DFT results

1. LiScC (F-43m): DFT (PBEsol) volume 12.2 Å^3/atom
2. tetragonal Nb<sub>5</sub>Ru (P4/mmm), +0.8% [100] uniaxial strain: rVV10 volume 17.8 Å^3/atom